Simulation summary

At the r2SCAN+rVV10 level, the etch step (*N)2(*NH)Si(NH2) + H2O(g) → (*N)2Si(NH2)(OH)···*NH2 (H2O adding across the Si-N back bond (to *NH)) on β-Si3N4(0001) surface with 6.0 NH2 and 6.0 NH groups per nm² (1.50 nm² slab cell) (remark: this method missed its lab check on barriers) shows an intrinsic activation energy (relative to the adsorbed reactant) of 1.90 eV, a transition-state energy relative to the separated reactants of 1.45 eV and an activation barrier in the reverse direction of 0.55 eV. At the HSE06-D3(BJ)//r2SCAN+rVV10 level, the reaction SiH2Cl2(g) → SiHCl2* + H* (dissociative adsorption) at two neighbouring top atoms (bare C and bare C) on otherwise H-covered 4H-SiC(000-1) (0.98 nm² cell) (remark: r2SCAN+rVV10 missed its lab check on barriers; a spin crossing wasn't calculated) shows an activation barrier from the adsorbed state of 0.12 eV, a transition-state energy relative to the separated reactants of -0.43 eV, a ΔE‡_rev of 4.50 eV and an overall kinetic barrier (largest cumulative energy climb between any state and a later one) of 0.12 eV. According to r2SCAN+rVV10, the etch step (*NH)(*O)2SiF + H2O(g) → (*NH)(*O)SiF(OH) + *OH (H2O breaking the Si-O back bond; NH in place of one of the site's O neighbours) on α-cristobalite SiO2(101) surface with 4.9 single silanols/nm² (A_cell = 1.63 nm²) (remark: this method missed its lab check on barriers; a higher saddle may lie on the way) has an energy barrier from the adsorbed reactants to the transition state of 1.76 eV, a transition-state energy relative to the separated reactants of 1.07 eV and a backward activation energy Ea,b of 1.14 eV. According to optB88-vdW//r2SCAN+rVV10, the reaction MoO2Cl2 → MoOCl2* + O* at a full inhibitor layer of butylphosphonic acid (bound by BuPO3H2 → PC4H10O3* + ½ H2; 5.9 per nm²) on bare Mo(110) slab (in-plane cell area 1.54 nm²) (remark: not checked against measurements; a structure isn't fully relaxed; from a constrained structure, not a true saddle; its electronic state is in doubt; the adsorbed precursor is ionized, so this holds only at about one per cell; the inhibitors move aside, over an unknown barrier) has an Ea from the adsorbed state of 5.64 eV. According to rev-vdW-DF2//r2SCAN+rVV10, the reaction Ge-H* + SiHCl3 → Ge-Cl* + SiH2Cl2 on 2×1 reconstruction of the Si0.5Ge0.5 (100) surface terminated with one hydrogen per dimerized atom (in-plane cell area 1.22 nm²) (remark: r2SCAN+rVV10 missed its lab check on barriers; one random arrangement of the alloy) has an Ea from the adsorbed state of 1.23 eV and a transition-state energy relative to the separated reactants of 0.92 eV. At the r2SCAN+rVV10 level, the reaction GeH3SiH3(g) → GeH3* + SiH3* (dissociative adsorption) at two neighbouring rebonded atoms at a step's foot (bare Si and bare Si) on otherwise H-covered Si(001)-2×1 with rebonded SB steps (4.73 nm² cell) (remark: this method missed its lab check on barriers) shows an activation barrier from the adsorbed state of 0.20 eV, a transition-state energy relative to the separated reactants of -0.25 eV and an overall kinetic barrier (largest cumulative energy climb between any state and a later one) of 0.20 eV. At the HSE06-D3(BJ)//r2SCAN+rVV10 level, the reaction GeH4(g) → GeH3* + H* (dissociative adsorption) at the two atoms of one dimer (bare Ge and bare Ge) on bare Ge(001)-(2×1) surface, biaxial strain −3.0% (in-plane supercell area 2.41 nm²) (remark: r2SCAN+rVV10 missed its lab check on barriers) shows an activation barrier from the adsorbed state of 0.73 eV, a transition-state energy relative to the separated reactants of 0.28 eV, a ΔE‡_rev of 2.01 eV and an overall kinetic barrier (largest cumulative energy climb between any state and a later one) of 0.73 eV. According to rev-vdW-DF2//r2SCAN+rVV10, the etch step *AlF + HF(g) → *AlF-F + H (on 1 O) (HF splitting its H-F bond) on amorphous Al2O3 surface with 7.2 fluorine atoms per square nanometer (at a site with one Al that starts bonded to F at 1.78, O at 1.80, O at 1.88, O at 1.88 and O at 1.88 Å, 1.11 nm² cell) (remark: not checked against measurements; a lower path may exist; a surface atom is also pulled from its site; one patch of a glass that a learned potential made; one site of one small amorphous model; the surface is metastable, as it has a lower form) has an energy barrier from the adsorbed reactants to the transition state of 0.42 eV, a transition-state energy relative to the separated reactants of -0.50 eV and a backward activation energy Ea,b of 0.85 eV. At the r2SCAN+rVV10 level, the etch step *ReCl3 + *Cl → ReCl4(g) (the Re is an adatom, and takes Cl from the terrace) on Re(0001) bearing 1.0 terrace Cl per nm² (1.05 nm² slab cell) (remark: not checked against measurements; a higher saddle may lie on the way) shows an activation energy of 0.81 eV and an energy barrier of the back reaction from the adsorbed products of 0.22 eV. At the optB88-vdW//r2SCAN+rVV10 level, the reaction [C4H10O3P]H* + Hf(OtBu)4 → [C4H10O3P]Hf(OtBu)3* + tBuOH (Hf(OtBu)4 = tetrakis(tert-butoxo)hafnium) at a full inhibitor layer of butylphosphonic acid (bound by BuPO3H2 + OH* → PC4H10O3* + H2O; 3.3 per nm²) on amorphous HfO2 with 6.7 OH per nm² (1.19 nm² cell) (remark: not checked against measurements; crowded by its periodic images; one patch of a glass that a learned potential made) shows an Ea from the adsorbed state of 1.36 eV. According to r2SCAN+rVV10, the reaction H* + H* → H2(g) (recombinative desorption) at two neighbouring top atoms (Ga-H and Ga-H) on H-covered GaN(0001), strained by −3.0% in its plane (0.75 ML H coverage, 0.99 nm² surface cell) (remark: this method missed its lab check on barriers) has an activation energy of 2.61 eV and a reverse barrier height with respect to the products in their adsorbed state of 0.41 eV.